DFT results

triclinic Co3 Fe1 Pd1 [P-1, #2], P-1 order with 62% unlike pairs by MACE-MPA-0 (machine-learned potential) → ΔH_f 0.05 eV per atom
Fe2NiPb [P4/mmm] by MS1 → ΔH_f 0.24 eV per atom
orthorhombic C2 Nb1 Zr2 [Immm, #71] by DFT (r2SCAN) → ΔH_f -0.78 eV per atom
tetragonal Al1 In1 Lu1 Zr1 [P4mm, #99] by DFT (PBEsol) → ΔH_f -0.39 eV per atom
monoclinic Mg1 Pb1 Se1 Te1 [P2/m, #10] by DFT (PBEsol) → ΔH_f -0.69 eV per atom
monoclinic As1 Ga2 In1 N1 P1 [Pm, #6], Pm order with 56% unlike pairs by DFT (r2SCAN) → ΔH_f -0.32 eV per atom
orthorhombic Ga1 U1 [Cmmm, #65], started as Cmcm by DFT (PBEsol) → ΔH_f 0.11 eV per atom
hexagonal Pd1 Si1 Zr1 [P-62m, #189] by hybrid DFT (HSE06) (remark: doubtful: it includes the strain energy of another functional's geometry) → ΔH_f -1.10 eV per atom
rhombohedral Co3 Fe3 Pt2 [R-3m, #166] by DFT (r2SCAN) → ΔH_f -0.12 eV per atom
BiTl2FeO6 [R3] by DFT (r2SCAN) (remark: not the ground state) → ΔH_f -1.04 eV per atom
tetragonal Al1 As1 Ga2 P2 [I4/mmm, #139] by DFT (PBEsol) → ΔH_f -0.12 eV per atom
rhombohedral Fe2 Sb3 [R-3c, #167] by r2SCAN+rVV10 (remark: doubtful) → ΔH_f 0.14 eV per atom
trigonal O4 Si1 Sn1 [P321, #150] by vdW-DF (remark: doubtful: it includes the strain energy of another functional's geometry) → ΔH_f -1.91 eV per atom
triclinic As1 N1 O1 Th2 [P1, #1] by DFT (PBEsol) → ΔH_f -2.32 eV per atom
HfTiNbGe [P4mm] by RPA@r2SCAN → ΔH_f -0.35 eV per atom
Sn3HgS4 [P-43m] by DFT (PBEsol) → ΔH_f -0.12 eV per atom
Rh6IrPt [P4/mmm] by SevenNet-l3i5 (machine-learned potential) → ΔH_f -0.03 eV per atom
trigonal Mn5 W4 [P-3m1, #164] by PET-OMat-S (machine-learned potential) → ΔH_f 0.09 eV per atom
NbSn2S3Te2Se [Cm] by DFT-LDA (remark: doubtful: it includes the strain energy of another functional's geometry) → ΔH_f -0.36 eV per atom
orthorhombic Ir1 Rh1 Sr2 Zn4 [Amm2, #38] by vdW-DF-cx (remark: doubtful: it includes the strain energy of another functional's geometry) → ΔH_f -0.31 eV per atom
monoclinic Al2 Ga1 In3 Sb6 [Cm, #8], Cm order with 50% unlike pairs by hybrid DFT (HSE06) → ΔH_f -0.24 eV per atom
monoclinic Ga4 Nb1 Se8 [C2/m, #12] by DFT (r2SCAN) → ΔH_f -0.61 eV per atom
rhombohedral Bi1 In2 Se1 [R-3m, #166] by DFT (PBEsol) → ΔH_f -0.17 eV per atom
Zr3Ti3Sn2Ga [P-62m] by DFT (PBEsol) → ΔH_f -0.54 eV per atom